crystal  symmetry  case  theory  result
Hg2SnGeAs4  I-4  -  r2SCAN  a-axis lattice constant 6.059 Å; c-axis lattice parameter 11.74 Å; ρ$_{calc}$ 6.875 g/cc; average nearest-neighbour interatomic distance 2.528 Å
anti-Ruddlesden-Popper Ca$_{4}$Sb$_{2}$O  I4/mmm  -  PBEsol  G$_{Hill}$ 34.98 GPa; Hill-averaged Young's modulus 86.16 GPa; C11 110.7 GPa; C12 26.20 GPa; C13 28.34 GPa
tetragonal ZrScRu$_{2}$Co$_{4}$C$_{2}$  I4/mmm  -  HISS  total magnetic moment per atom 0.41 μB per atom
Sc3InAl2N6  P-3m1  -  PBEsol  m$_{h}$* (harmonic average over directions) 0.627 mₑ; G$_{Hill}$ 132.9 GPa; Hill-averaged Young's modulus 331.7 GPa; C11 424.8 GPa; C12 134.4 GPa
rhombohedral Gd$_{3}$GaO$_{6}$  R3  -  MACE-MPA-0 (machine-learned potential)  ΔH$_{f}$ -3.13 eV per atom
cubic tantalum trialuminide  Pm$\bar{3}$m  -  WC  mean density of states in a window of roughly ±0.2 eV centred on E$_{F}$ 0.547 states/eV per atom; average v$_{F}$ 5.695 10⁵ m/s
Ga7P3As3Sb  R3m  -1.2% uniaxial strain along [0001]  MACE-MPA-0 (machine-learned potential)  average volume per atom 23.1 A^3/atom
tetragonal Li$_{2}$PbGeSe$_{4}$  I$\bar{4}$2m  -  LDA  average volume per atom 22.5 A^3/atom